* Ce-substituted polar orthorhombic HfO2 (6.25% of cation sites) with plane-by-plane dopant filling of adjacent cation planes normal to the Pca2_1 c axis, zero stress, Hf30Ce2O64 supercell, homogeneous switching with the polar and spacer layers exchanging roles: PBEsol (remark: not checked against measurements) ΔE between final and initial polarization states, E_final − E_initial, with dopants kept on their original sites -0.8 meV per formula unit, spontaneous polarisation along c, taken as half the switched charge 51.7 μC/cm2
* silicon-I, Ge-N pair (Ge_Si–N_Si), charge 0, spin 1/2, about C3v symmetry, nucleus: Ge with 3 Si at 2.37 Å, part of the defect and with the most spin: PBEsol on HSE06 geometries (remark: sensitive to the k-mesh) integrated spin magnetization in the atom's Voronoi volume 0.363 electrons
* WSSe-on-MoSe2 heterobilayer in AbA CaC registry (Se-W-S with Se at the interface), stacking listed bottom to top, anions in uppercase, layers strained to a common in-plane lattice constant: optB86b-vdW (remark: not checked against measurements) VBM relative to the vacuum level above -5.846 eV, conduction band minimum relative to the top vacuum level -4.632 eV
* a vacancy of O at the 180° domain wall on (100) in polar orthorhombic (Pca21) ZrO2, with the tetragonal pattern kept and the polar layers in register, charge 0, defect at (0.25, 0.75, 0.25) of the non-polar parent's cell, 3-fold O site, one defect per 51 Å² of wall: r²SCAN+rVV10 (remark: not checked against measurements) magnitude of ΔE between the domains on either side of the wall 0.002 eV
* centrosymmetric orthorhombic (Pbcn) Hf0.5Zr0.5O2 with Sc dopants on 6.25% and Ta dopants on 6.25% of the metal sites, zero pressure, one Hf14Zr14Sc2Ta2O64 SQS: r2SCAN (remark: not checked against measurements) pseudocubic lattice parameter, shortest axis 4.925 Å, intermediate pseudo-cubic cell parameter 5.219 Å, long-axis lattice parameter of the pseudocubic cell 5.729 Å
* cubic BAs in F-43m, Sb on B's site: r2SCAN unpaired-spin count for q = +2 0.0, unpaired-spin count for q = +1 1, unpaired-spin count for q = 0 0.0, local magnetic moment on the Sb atom in charge state +1, within its PAW sphere 0.06 μB
* pristine Ru(0001), band of the antisymmetric deformation of CH3 bonded to N (mixed with the umbrella of CH3 bonded to N; the higher in wavenumber of 2 such; 2 modes per cell) at the reacting site before the step NMe2* + H* → HNMe2 (earlier: HNMe2 dissociates at a bond to H), slab model with a cell area of 1.0 nm²: rev-vdW-DF2 (remark: not checked against measurements) IR intensity per cell with the field normal to the surface 4.0 km/mol
* bixbyite indium(III) oxide, substitutional As impurity at the O site, 1×10²⁰ cm⁻³ defects in the +1 charge state, As displaced from the lattice site on relaxation, without phonon–carrier scattering: HSE06 (partly with r²SCAN force constants) + T-matrix and Boltzmann transport (remark: the same calculation in r2SCAN missed its lab check on dopants that give free carriers; the defect's scattering is probably a little low) average phonon-defect scattering rate at 0.5 THz 0.13 ns⁻¹, average phonon-defect scattering rate at 1 THz 2.4 ns⁻¹, average phonon-defect scattering rate at 1.5 THz 19 ns⁻¹, average phonon-defect scattering rate at 2 THz 110 ns⁻¹, average phonon-defect scattering rate at 3 THz 120 ns⁻¹, average phonon-defect scattering rate at 4 THz 110 ns⁻¹
* BCl3 on Si-CH3-terminated α-cristobalite SiO2(101) (4.9 Si-CH3 per nm²), molecular adsorption, coverage 0.61 nm⁻²: HSE06-D3//r²SCAN+rVV10 (remark: not checked against measurements) adsorption energy E_ads (negative = exothermic) -0.30 eV
* reaction MoCp(CO)2(NO)* + O* → Mo(cyclo[CCHCHCHCH])(CO)2(NO)* + OH* on Mo(110): harmonic transition-state theory on r²SCAN+rVV10//rev-vdW-DF2 (remark: the same calculation in rev-vdW-DF2 missed its lab check on barriers; a much lower path may exist; further bonds break past the saddle) 200 °C forward rate constant per site at unit coverages, log10(k/s⁻¹) -14.1, 300 °C forward rate constant per site at unit coverages, log10(k/s⁻¹) -9.2, 400 °C forward rate constant per site at unit coverages, log10(k/s⁻¹) -5.8
* gaseous (CF3CO)2O⁺, doublet, cation of: trifluoroacetic anhydride: ωB97X-D3(BJ) minimum Hirshfeld charge on a single F atom -0.03 e, most positive F net atomic charge by Hirshfeld partitioning -0.02 e, per-atom C Hirshfeld charge 0.28 e, minimum Hirshfeld charge on a single O atom -0.02 e, most positive O net atomic charge by Hirshfeld partitioning 0.01 e, lowest Hirshfeld spin population on a single F atom 0.00
* tetragonal (P42/nmc) ZrO2 with Si on 6.25% of the cation sites and Sn on 6.25% of the cation sites, stress-free, one quasi-random Zr28Si2Sn2O64 cell: LDA (remark: the same calculation in r2SCAN+rVV10 missed its lab check; the cell is held, and may deform if free) mean strain-clamped static permittivity, electronic plus ionic 37.5, smallest principal value of εr^S (static) 20.2, intermediate principal static dielectric constant (strain-clamped) 45.6, largest principal static εr at constant strain 46.6
* β-silicon nitride, substitutional Mg impurity at the Si site, charge 0, spin 1, about Cs symmetry, nucleus: Si with 4 N at 1.65 to 1.77 Å, 3.56 Å from the atom with the most spin, mean of 2 alike: r²SCAN on HSE06 geometries (remark: the isotropic part lacks core polarization) Si-29 contact hyperfine constant 3.56 MHz, ²⁹Si anisotropic hyperfine parameter b (with A∥ = a + 2b) -0.17 MHz
* clean (100)-oriented TiN surface, reaction [C5H7O2]* + Ru(EtCp)(dmpd) → dmpd* + [C5H7O2]Ru(EtCp)* (Ru(EtCp)(dmpd) = (2,4-dimethylpentadienyl)(ethylcyclopentadienyl)ruthenium) at a full inhibitor layer of acetylacetone (enol) (bound by Hacac → C5H7O2* + ½ H2; 3.4 per nm²), 1.78 nm² periodic slab model: r²SCAN+rVV10 (remark: not checked against measurements; from a constrained structure, not a true saddle) apparent activation energy relative to the separated reactants 5.95 eV
* gas-phase abstraction MoHCp(CO)3 + OH → MoCp(CO)3 + H2O: r²SCAN-D4//ωB97X-D3(BJ) (remark: the same calculation in ωB97M-V missed its lab check on transition metals' reaction enthalpies) ΔH of reaction at 298 K -197.4 kJ mol⁻¹
* the gas-phase ion-pair formation e⁻ + HfCl(NH2)3 → HfCl(NH2)2⁺ + NH2⁻ + e⁻: r²SCAN-D4//ωB97X-D3(BJ) (remark: not checked against measurements) 0 K thermochemical threshold energy 10.35 eV
* AlHf in Cmcm, Al-rich by 0.2 at.%: RPBE + dilute-defect thermodynamics (remark: the same calculation in r2SCAN missed its lab check on diffusion in compounds) Q_eff for Al interstitial-mediated diffusion, ∥ b, 300 °C (E_f + Em) 3.87 eV
* monoclinic HfO2 in P21/c, interstitial Ru, charge +2, spin 1, about Ci symmetry, nucleus: O with 1 Ru at 2.00 Å and 3 Hf at 2.18 to 2.21 Å, 2.0 Å from the atom with the most spin, mean of 2 alike: r²SCAN on HSE06 geometries (remark: the ground state is unsure; in a test radical the isotropic part was over 25% off the all-electron value) a_iso(¹⁷O) -5.37 MHz, b(¹⁷O) in A∥ = a + 2b -4.98 MHz
* cubic yttria, substitutional Cu impurity at the Y site, most favourable atomic arrangement for each defect charge: DD-r²SCAN (remark: not checked against measurements) relaxation volume in charge state -2 with the Fermi level at the valence band maximum 4.9 Å3, relaxation volume of the defect with charge -2, electron chemical potential at the CBM -4.5 Å3, min. slope of formation energy vs. (001) biaxial tensile strain across orientational variants of the defect, q = -2, EF = VBM -66 meV/%, upper bound over defect orientations of the formation energy change per unit tensile biaxial strain in the (001) plane, charge -2, Fermi level at VBM -30 meV/%, minimum ∂E_form/∂ε over orientations, uniaxial tension along [110] with lateral relaxation, charge state -2, Fermi level at Ev -44 meV/%, max. dE_f/dε over orientations (uniaxial stress ∥ [110], tensile ε > 0, q = -2, EF = E_VBM) 11 meV/%
* the gas-phase dissociative ionization e⁻ + Mo(CO)5(N2) → Mo(CO)4(N2) + CO⁺ + 2 e⁻: r²SCAN-D4//ωB97X-D3(BJ) (remark: not checked against measurements) 0 K thermochemical threshold energy 15.54 eV
* the gas-phase ion-pair formation e⁻ + ZrCl4(thf) → ZrCl3(thf)⁺ + Cl⁻ + e⁻, thf: tetrahydrofuran: B2GP-PLYP-D3(BJ)//ωB97X-D3(BJ) (remark: not checked against measurements) 0 K thermochemical threshold energy 6.96 eV
* wurtzite AlN with Sc on 41.7% of the cation sites, with the dopants filling whole columns along c, stress-free, Al28Sc20N48 cell, uniform polarization reversal through the layered hexagonal structure: LDA (remark: not checked against measurements) ferroelectric switching barrier 31.8 meV per formula unit, ΔE between final and initial polarization states, E_final − E_initial, with dopants kept on their original sites -0.1 meV per formula unit
* peroxide O-O bond arising from self-trapping of holes (net charge +2) in InGaZnO4 glass cooled at 3 K ps⁻¹, on atoms up to a few Å from a valence-band-edge O atom initially bound to Zn at 1.86 Å and to In at 2.03 and 2.10 Å, Fermi energy at the conduction band edge, with respect to the perfect film: HISS (remark: a learned potential made the glass; not checked against measurements, and a related check on crystals missed; one site in one model) E^f (q = +2) 3.82 eV
* *Al(N(CH3)2)2Cl → *Al(N(CH3)2)2 + *Cl on NiAl(110) (Al/Ni termination): harmonic transition-state theory on rev-vdW-DF2 (remark: this method missed its lab check on barriers; the saddle has no imaginary mode on a rigid slab) log10(k1/s⁻¹), forward step, T = 200 °C 5.6, log10(k1/s⁻¹), forward step, T = 300 °C 7.2, log10(k1/s⁻¹), forward step, T = 400 °C 8.3, log10 of the reverse rate constant in s⁻¹ at 300 °C, per site at unit coverages 12.5, reactive sticking coefficient at 300 °C (log10) 0.0
* hydroxyl-terminated α-Al2O3(0001), 15.3 bridging OH per nm², reaction O-AlEt2* + H2O → O-AlEt(OH)* + C2H6 (co-reactant's ligand exchange; following O-H* + AlEt3 → O-AlEt2* + C2H6; the grafted Al is bonded to one O and one OH of the surface), 1.37 nm² simulation cell: transition-state theory on RPBE//r²SCAN+rVV10 (remark: r2SCAN+rVV10 missed its lab check on barriers) base-10 logarithm of the rate constant (s⁻¹) at 300 °C, with the adsorbed state as the initial state 4.2, base-10 logarithm of the rate constant (s⁻¹) at 400 °C, with the adsorbed state as the initial state 5.4
* orthorhombic antimony triselenide in Pnma, substitutional Si impurity at the Sb site, at the 4c position, 5 × Se at ⟨d⟩ = 2.84 Å: r²SCAN+rVV10 with HSE06 band edges (remark: a lower state may be missing; this method missed its lab check) (+1/−1) charge transition level above the VBM 0.98 eV, (+1/−1) charge transition level below the CBM 0.43 eV
* rhodium metal in Fm-3m, (11 -1 1) face, unreconstructed (100) vicinal: LDA on rescaled PBEsol geometries (remark: not checked against measurements) surface energy per unit area 3.1 J m-2
* MoBr2(ads) → MoBr(ads) + Br(ads) on Si-terminated tetragonal MoSi2(112): optB88-vdW//rev-vdW-DF2 (remark: this method puts whole depositions too far uphill) reaction energy for separately adsorbed reactants and products -0.09 eV
* unsupported (011) nanosheet comprising 8 cationic layers of orthorhombic Pca21-Hf0.5Zr0.5O2, polar axis along c, alternating Hf/Zr layers, substitution of 2 F for one O, 1 per face per 37 Å² cell, face polarity labels taken from the as-cut slab: r²SCAN+rVV10 (remark: not checked against measurements; the film left that phase as it relaxed, and what it became depends on the search) d_7,8 (cation layers numbered from the P+ surface) 1.490 Å
* 2H-tungsten disulfide in P6_3/mmc, substitutional Mg impurity at the W site: r²SCAN+rVV10 Q_Bader(Mg), q = 0 1.69 e
* a-In-Zn-O (cation ratio In:Zn = 1:5), Zn atom (bonded to 4 O; 2.93 Å from the defect) at an O vacancy holding two H (charge 0; as two H on metals; the missing O was bonded to 1 In and 3 Zn; nearest metals Zn at 2.0 Å, Zn at 2.1 Å, In at 2.4 Å, Zn at 2.6 Å and Zn at 2.6 Å): r2SCAN (remark: such values missed their lab check; a learned potential made the glass) ⁶⁷Zn quadrupolar coupling constant C_Q 16.5 MHz, quadrupole asymmetry parameter η 0.83
* bare Co(0001) surface, O atom (bonded to C, and to Co of the surface; one of 3 alike) of intact adsorbed Mo(CO)6, surface coverage 1.19 nm⁻²: RPBE ΔSCF on r²SCAN+rVV10 geometries (remark: not checked against measurements; at best metastable, as a reacted form is lower) O 1s binding energy plus the adsorbate-free surface's work function, minus the 1s binding energy of O bonded to C in gaseous hexacarbonylmolybdenum -3.99 eV